compound	symmetry	case	method	remark	result
c-diindium trioxide	-	Te-for-O substitution (TeO), total magnetic moment 0 μB for q = +2 and 1 μB for q = +1	HISS + one-dimensional multiphonon theory with HSE06 coupling	one charge is never the lowest (negative U); from an extrapolated curve; other routes probably dominate; such values missed their lab check badly, and real capture can be far faster	σn (direct multiphonon, 300 K, q = +2) 4.5e-16 cm²
amorphous InGaZnO_x (In/Ga/Zn molar ratio 2/1/3)	-	Zn atom (bonded to 4 O at 1.93 to 2.01 Å), quenched sample no. 6, free of defects	HSE06 on r²SCAN geometries	such values missed their lab check; a learned potential made the glass	zinc-67 quadrupolar coupling C_Q 16.3 MHz
diamond-cubic Ge	Fd-3m	Co on Ge's site, at the measured lattice, charge -1, spin 1, about C3v symmetry, nucleus: Co with 4 Ge at 2.36 to 2.39 Å, part of the defect and with the most spin	HSE06	transition-metal guests' couplings missed their lab check; sensitive to the k-mesh; the orbital term is left out, and may be large	isotropic hyperfine coupling constant of ⁵⁹Co -75.1 MHz; axial hyperfine interaction constant b for Co-59 (A∥ = a + 2b) -21.6 MHz
low-density non-crystalline InGaZnO4 (mass density 5.53 g/cm³)	-	O atom (bonded to 1 In, 1 Ga and 1 Zn; 3.70 Å from the defect) at an O vacancy holding one H (charge -1; as H on metal; the missing O was bonded to 3 In and 1 Zn; nearest metals Zn at 2.1 Å, In at 2.3 Å, In at 2.5 Å, In at 2.5 Å and In at 2.8 Å)	HSE06 on r²SCAN geometries	such values missed their lab check; a learned potential made the glass; it may ionize in a larger cell; metals trap two of the electrons, and in HSE06 such forms are almost never as stable as charge +1	¹⁷O quadrupolar coupling constant C_Q 5.68 MHz
amorphous Si2N2O surface with 1.7 NH2/nm², 3.4 OH/nm² and 3.4 NH/nm²	-	etch step (*N)(*O)2Si(NH2) + H2O(g) → (*N)(*O)2Si(OH) + NH3(g) (H2O replacing NH2), site: Si, initial bonds: O 1.63 Å, O 1.64 Å, N 1.71 Å, N 1.72 Å, bond broken: 1.71 Å, cell area: 1.18 nm²	rev-vdW-DF2//r²SCAN+rVV10	r2SCAN+rVV10 missed its lab check on barriers; its edge-sharing tetrahedra may be unusually reactive; one patch of a glass that a learned potential made; one site of one small amorphous model; the surface is metastable, as it has a lower form	Ea (from the adsorbed state) 1.23 eV; E(TS) − E(separated reactants) 0.41 eV; reverse activation energy relative to the adsorbed products 1.28 eV
reconstructed α-cristobalite SiO2(101) with NH2, after adsorbing 3.7 HF per nm²	-	removal of one surface atom as H2O(g), periodic surface cell, 1.63 nm² in area	RPBE//r²SCAN+rVV10	not checked against measurements; an upper bound; the surface is metastable, as it has a lower form	removal energy at the easiest site found, with any ligands taken from the surface 1.38 eV
diamond cubic elemental silicon	Fd-3m	In–Cr complex (In_Si–Cr_i), total magnetic moment 4 μB for q = +1 and 5 μB for q = 0	HISS	the carrier changes its orbital on the way; such barriers missed their lab check, and real ones can be far lower	Marcus barrier for conduction-band electron capture by the +1 charge state 1.95 eV; hole capture barrier from Marcus theory (initial charge state 0) 0.29 eV
the transition state of the gas-phase protolysis Ni(CH2CHCH2)2 + CH3CH2OH → Ni(CH2CHCH2)(CH3CH2O) + CH3CHCH2	-	singlet path	ωB97X-D3(BJ)	-	imag. freq. (abs. value) 1270 cm^-1; Hirshfeld charge of the first reactant fragment 0.04 e
NiAl	Pm-3m	cleavage through a sheet of Al on Ni sites in the (110) plane, 2.16 Al per nm² or 1 per 4 primitive cells of the plane, neutral cell, cut between atomic planes 2.02 Å apart, with Ni and Al outermost on both sides	PBEsol on rescaled r²SCAN geometries	not checked against measurements	relaxed ΔW_sep per Al atom (bulk-to-surface E_seg, negative if embrittling) -1.29 eV; relative change in relaxed work of separation with respect to the pure crystal -12.3 %; relaxed work of separation W_sep (both surfaces combined) 3.18 J m-2
clean Ru(0001)	-	band of the C-H stretch of CH3 bonded to N (the 7th highest in wavenumber of 7 such; one mode per cell) at the reacting site after the step Ta(NMe2)5 → Ta(NMe2)4* + NMe2*, computational cell 1.0 nm² in area	rev-vdW-DF2	such values missed their lab check in r2SCAN+rVV10; the product may have lower forms	harmonic frequency 2629 cm^-1
amorphous In-Ga-Zn oxide (In:Ga:Zn = 1:1:2)	-	nearest metal to an H on metal at interstitial H (charge -1)	r²SCAN ΔSCF	not checked against measurements; a learned potential made the glass; without the cell's charged background, about 0.2 eV higher per unit of positive charge; some sites include a lasting rearrangement of the glass; most sites probably have a lower form	Zn 2p XPS binding-energy shift from the element's average in the defect-free film (lowest of 22 sites occupied by Zn) -0.57 eV; Zn 2p chemical shift with respect to the average Zn 2p binding energy in the defect-free film, highest of 22 sites where that atom is zinc 0.71 eV; mean Zn 2p binding-energy shift of the 16 sites coordinated by 3 O and 1 H, referenced to the mean for Zn in the defect-free film -0.01 eV; mean Zn 2p binding-energy shift of the 5 sites coordinated by 4 O and 1 H, referenced to the mean for Zn in the defect-free film -0.12 eV
ordered Ga0.25Al0.75P	P-43m	Ba-for-Al substitution (BaAl), ordered phase of the alloy	DD-RSH-CAM	a lower state may be missing; a further charge may be stable; this method missed its lab check	most positive stable charge state 2 e; lower limit of the stable charge states -1 e
zinc-blende GaP	F-43m	Cd on Ga's site next to S on P's site, in its lowest form at each charge	HSE06	not checked against measurements	P_min (q = 0), lowest principal value of the elastic dipole tensor Pij (P > 0 for expansion) 4.5 eV; P2 (q = 0), elastic dipole tensor eigenvalue with P1 ≤ P2 ≤ P3 (positive for expansion) 5.4 eV; highest principal component of the elastic dipole tensor, P_max (charge state 0, positive for expansion of the host) 5.4 eV
antipolar Pbca phase of ZrO2 with 6.25% cation-site Y and 3.12% anion-site Cl substitution	-	relaxed lattice parameters and positions (zero stress), one Zr30Y2O62Cl2 SQS, no configurational averaging	PBEsol	not checked against measurements	pseudocubic short-axis length 5.072 Å; length of the middle pseudocubic axis 5.113 Å; longest pseudocubic axis 5.290 Å
amorphous InGaZnO_x (In/Ga/Zn molar ratio 1/4/1)	-	In atom (neighbours O at 2.18, 2.20, 2.21, 2.26 and 2.47 Å; H at 1.78 Å; nearest metal Zn at 3.24 Å; 1.78 Å from the defect) at an O vacancy holding two H (charge 0; as two H on metals; the missing O was bonded to 1 In, 1 Ga and 1 Zn; nearest metals Zn at 2.1 Å, Ga at 2.2 Å, In at 2.6 Å, Ga at 2.8 Å and Zn at 3.1 Å)	r²SCAN ΔSCF	not checked against measurements; a learned potential made the glass	EB(In 3d) − ⟨EB(In 3d, defect-free film)⟩ -0.27 eV
OH adsorbed on GaAs(100)-(2×2), ending in As-S pairs	-	coverage 0.78 per nm², intact	rev-vdW-DF2//r²SCAN+rVV10	not checked against measurements; a self-trapped state could be lower; the gap nearly closes, so it's sensitive to the cell and method; a bond of the surface opens	binding energy to the surface (negative if bound) -2.34 eV
tantalum(III) nitride (TaN)	P-62m	Pd-for-N substitution (PdN), element-rich limits at μi = μi(pure element) or where a vacancy formation energy reaches zero, other compounds neglected	optB86b-vdW on r²SCAN geometries	not checked against measurements; may not be converged with the cell's size	solution energy of Pd under Ta-rich conditions, relative to bulk Pd 5.22 eV; solution energy of Pd under N-rich conditions, relative to bulk Pd 7.90 eV
gas-phase protolysis Nb((CH3)3CN)(N(CH3)2)3 + (CH3)3CNH2 → Nb((CH3)3CNH)((CH3)3CN)(N(CH3)2)2 + HN(CH3)2	-	-	transition-state theory with Eckart tunneling on ωB97M-V//ωB97X-D3(BJ)	this method missed its lab check on rates	log10 of the bimolecular rate constant in cm³/(molecule·s) at 100 °C (high-pressure limit) -18.6; log10 of the bimolecular rate constant in cm³/(molecule·s) at 200 °C (high-pressure limit) -18.2; log10 of the bimolecular rate constant in cm³/(molecule·s) at 300 °C (high-pressure limit) -17.9; log10 of the bimolecular rate constant in cm³/(molecule·s) at 400 °C (high-pressure limit) -17.6
orthorhombic (Pca2_1) HfO2(001) ferroelectric capacitor with C-terminated TiC(111) electrodes at zero bias	-	8 cation planes thick, rock-salt TiC strained to fit the film, single domain, polarization counted from cubic fluorite, planes counted from the interface that the polarization points away from	r²SCAN+rVV10	not checked against measurements; an electrode reconstructed; an interface reacted	electronic density of states D(EF) in cation layer 7 0.0056 per eV per cation; electronic density of states D(EF) in cation layer 8 0.10 per eV per cation
P_Mo in free-standing monolayer 2H-MoS2	-	-	dielectric-dependent range-separated hybrid r²SCAN	such values missed their lab check	(+/0) charge transition level above the VBM 0.61 eV; (+/0) charge transition level below the CBM 2.14 eV; vacuum-aligned ε(+1/0) -6.05 eV; (0/-) charge transition level above the VBM 1.52 eV; (0/-) charge transition level below the CBM 1.23 eV; vacuum-aligned ε(0/-1) -5.14 eV
first-order saddle point of the gas-phase silylation reaction Mo(N(CH3)2)4 + SiH2Cl2 -> Mo(N(CH3)2)3(SiHCl2) + HN(CH3)2	-	S = 0 pathway, step 1 of 2	ωB97X-D3(BJ)	-	H–N distance (bond formed in the reaction) 1.25 Å; Mayer bond order for the hydrogen–nitrogen bond established in the course of the reaction 0.37
rutile TiO2 with 1 Gd for Ti and 1 F for O in 16 formula units	-	lowest arrangement found, stress-free, space group Cm, the ideal rutile cell's axes a ≤ b, single domain at 0 K and fixed strain	LDA	the same calculation in r2SCAN+rVV10 missed its lab check; the rutile cell can't hold a distortion that may lower it; the cell is polar, so this may be a frozen ferroelectric's response; undoped rutile TiO2 comes out much too soft	average static dielectric constant 146; static dielectric constant along a 105; static dielectric constant along b 108; static relative permittivity along the c axis 227
amorphous carbon-doped silicon oxide (SiCOH) with a methyl/Si molar ratio of one third (represented by Si30C10O55H30)	-	reaction Si-CH3 + H2S → Si-SH + CH4 of one molecule with one Si-CH3 bond, at one 1.84 Å bond picked for a low product, with the attacked Si bonded to 3 O and 1 C, and the leaving C to 3 H and 1 Si at angles of 110°, 111° and 112° to the bond, with the molecule beside it, before it reacts	r²SCAN+rVV10	the glass is a bond-switching model	separation between the Si under attack and the departing C 1.84 Å; distance of the molecule's sulfur atom from the attacked silicon atom 6.24 Å; d(S_molecule–H_transferred) 1.34 Å; interatomic distance between the departing C and the migrating H 4.73 Å
normal Al-O bond near the interface of a-Al2O3 on a WSe2 monolayer	-	1.8 Å into the amorphous Al2O3 from interface 1, total charge 0, reaction: among the atoms of Al-O + HF, a step that breaks Al-O and O-H and forms Al-F and O-H	HSE06+D3(BJ)	one path at one site in one model; a more direct path may be much lower; an end point may not be fully relaxed; may include a change elsewhere in the stack; not checked against measurements	barrier for the forward reaction 0.75 eV; activation energy for the reverse reaction, Ea,r 0.08 eV